Computed values

HSE06 run on IrSrSi in P213, no. 198, Ge-on-Si substitution (GeSi), 1 in 8 finished: substitutional energy = 0.33 eV
HSE06 run on RuTaO4 in I41md, no. 109, (100) facet, 10.2 Å film finished: magnetic moment per atom = 0.17 μ_B/atom